Calculated properties

Cu2O (Fd-3m) by rigid-ion Morse (force field) -> total energy with respect to the Pn-3m structure 49.77 meV atom⁻¹